Calculations on Nb substituting for Al in A15 Mo3Al (Pm-3n) (1 in 8) with PET-MAD-S 1.6 (machine-learned potential) yield a ΔE_sub of 1.69 eV.
Calculations on HfTiSi (P-62m) with OFR2 (remark: doubtful: it includes the strain energy of another functional's geometry) yield a formation energy per atom of -0.76 eV per atom.
Calculations on BaSrPt(11-20) surface (P3m1) (8.8 Å thick film) with HSE06 hybrid DFT yield an average DOS within approximately ±0.2 eV of the Fermi level of 0.294 states/eV per atom.
Calculations on a neutral Zr-site vacancy (VZr) in Hf4ZrC2N3 (I4mm) (pure-element reservoirs, 50-atom supercell) with r2SCAN+SOC (remark: doubtful: it includes the strain energy of another functional's geometry) yield a defect formation enthalpy ΔHf of 6.23 eV.
Calculations on Cu2AgIn2Sn (P-4m2) with DFT-LDA yield an average DOS within approximately ±0.4 eV of the Fermi level of 0.330 states/eV per atom.
With r2SCAN+D4, we obtain for a Cd substitutional on Hg (CdHg) (site 2 of 2) in BeHg3Te4 (I-42m) (substituted fraction x = 1/12) (remark: doubtful: it includes the strain energy of another functional's geometry) a ΔE_sub of -0.71 eV.
With OFR2, we obtain for LaAl3S6 (R3) (remark: doubtful: the cell and its end members may not have kept one structure) an energy relative to the composition-weighted average of La2S3 and Al2S3 in their R-3c forms of 79.13 meV per atom.
Calculations on the (11-20) surface of ScIn2AlN4 (R3m) (6.3 Å film) with HSE06 hybrid DFT yield a theoretical minimum direct energy gap of 0.562 eV.
Calculations on the (110) surface of CeCu2In (Fm-3m) (9.4 Å film) with DFT (PBEsol) yield a workfunction of 3.24 eV.
Calculations on ZnCd3Hg6S4Te6 (Pm) with PET-OMat-S+D3(BJ) (machine-learned potential) yield a highest Γ-point phonon frequency of the simulation cell of 297.3 cm-1 and an energy relative to the composition-weighted average of Cd2Hg3S2Te3 and Zn2Hg3S2Te3 in their R3m forms of -9.029 meV per atom.
With DFT (PBEsol), we obtain for V2MoMn(110) surface (F-43m) (8.3 Å thick film) an average DOS within approximately ±0.2 eV of the Fermi level of 1.070 states/eV per atom.
With DFT (PBEsol), we obtain for a neutral Sb-on-Hf antisite (SbHf) in Ca2HfZrSb4 (P2/m) (pure-element reservoirs, 32-atom supercell) a defect formation enthalpy ΔHf of 2.08 eV.
Calculations on a Sb substitutional on Sn (SbSn) (next to 1 Ge and 3 Si) in SnGe3Si3 (R3m) (25% Sb doping) with HSE06 hybrid DFT yield a theoretical electronic gap between occupied and empty levels of 0.000 eV.
Calculations on a W substitutional on Pt (WPt) in CaF2-type platinum dialuminide (substituted fraction x = 1/8) with r2SCAN meta-GGA yield a ΔE_sub of 5.32 eV.
Calculations on a slab model of the (001) surface of LiInF3 (thickness: approx. 13 Å, indexing: ordered cell, substitution: Ga for outermost In) with r2SCAN meta-GGA yield a workfunction of 5.59 eV.
With r2SCAN meta-GGA, we obtain for a neutral Ta-on-Mo antisite in TaNb6MoC4 (P3m1) (48-atom cell) an average DOS within approximately ±0.4 eV of the Fermi level of 0.391 states/eV per atom.
Calculations on a neutral Zr-site vacancy (VZr) in ZrBr2I2 (P-1) (supercell of 30 atoms) with PBE0 yield a theoretical widest gap in the density of states around EF of 2.470 eV and a theoretical electronic gap between occupied and empty levels of 2.470 eV.
Calculations on Re substituting for Ta in C40 TaSi2 (P6422) (1 in 18) with r2SCAN meta-GGA yield an a of 4.760 Å, a unit-cell edge length c of 6.557 Å, an average bond length at the dopant site (10 nearest neighbors) of 2.671 Å and a relative change in volume per atom of -0.664 %.
Calculations on a neutral Hf-on-Cu antisite in HfCu4Zn (F-43m) (24-atom cell) with GAM yield an average DOS within approximately ±0.4 eV of the Fermi level of 0.446 states/eV per atom.
Calculations on RhNi3Al4(110) surface (P4/mmm) (6.1 Å thick film) with HSE06 hybrid DFT yield a theoretical E_gap of 0.00 eV.
Calculations on H3SBr (R3m) with PBEsol+D3 (remark: doubtful: it relaxed to a cell whose proportions differ from the given one's by over 8%) yield a second-order elastic constant C44 of 13.46 GPa and a Poisson's ratio (Voigt–Reuss–Hill average) of 0.310.
With HISS+SOC, we obtain for V5Tl (Cmmm) an average DOS within approximately ±0.4 eV of the Fermi level of 0.474 states/eV per atom.
With HSE06 hybrid DFT, we obtain for a neutral Ge-on-I antisite (GeI) (next to 1 Ge and 2 Sr) in a sheet of SrGe2I6 (supercell of 27 atoms) (remark: doubtful) an electron affinity (EA) of 4.40 eV.
With DFT (PBEsol), we obtain for RhCo(001) surface (C2/m) (12.9 Å thick film) (remark: doubtful) a net magnetic moment μ of 1.10 μ_B/atom.
With vdW-DF, we obtain for Pd3Ag2Sn(010) surface (Cmmm) (6.1 Å thick film) an average DOS within approximately ±0.2 eV of the Fermi level of 0.256 states/eV per atom.
With DFT-LDA, we obtain for Ag2HgSI2(100) surface (Cmc2_1) (6.8 Å thick film) (remark: doubtful: it includes the strain energy of another functional's geometry) a surface energy γ of 0.19 J m-2.
With DFT (PBEsol), we obtain for CsZnBr3(110) surface (C2/m) (7.7 Å thick film) a surface energy γ of 0.09 J m-2.
Calculations on MnCoGe(10-10) surface (P-62m) (15.8 Å thick film) with HSE06 hybrid DFT yield a net magnetic moment μ of 1.60 μ_B/atom.
With r2SCAN meta-GGA, we obtain for ZrPdGe(001) surface (Pnma) (7.7 Å thick film) a mean NN distance of 2.618 Å, a film thickness (nucleus to nucleus) of 6.241 Å and a shortest interatomic distance of 2.536 Å.
With r2SCAN meta-GGA, we obtain for a neutral Al-on-Ga antisite in a sheet of GaAlSe3 (30-atom cell, from the pure elements) a defect formation enthalpy ΔHf of -0.75 eV.
Calculations on a neutral Rb-on-Ag antisite (RbAg) in Rb2AgCrCl6 (Fm-3m) (supercell of 40 atoms) with r2SCAN meta-GGA yield a mean radial displacement of the defect's first coordination shell (positive outward) of 0.162 Å and a largest displacement magnitude among host-lattice atoms of 0.624 Å.
Calculations on Sr2Au2PAs (P-6m2) with r2SCAN meta-GGA yield a volume per atom of 24.0 Å³ per atom.